Sn2NaF5 (P4_2/nbc, tetragonal) was studied in DD-RSH-CAM with spin-orbit coupling, where its calculated band gap equals 6.06 eV. Sr4TiGeV2O12 (P4/mmm, tetragonal) was studied in r2SCAN+U, where its mean atomic volume equals 11.5 Å^3/atom. The (151) surface of IrZr (Cmcm, orthorhombic) was studied in r²SCAN, where its specific surface energy equals 1.90 J/m^2. LiCsO (P2_1/c, monoclinic) was studied in G0W0 with spin-orbit coupling, where its calculated band gap equals 4.53 eV.